Computed values

formula & symmetry & functional & remark & ionic contribution to the clamped EO tensor element r41 [pm/V] & ionic contribution to the clamped EO tensor element r63 [pm/V] \\
\hline
Hf3GeO8 & I-42m & r2SCAN & signs depend on the cell's orientation & -0.99 & -0.60 \\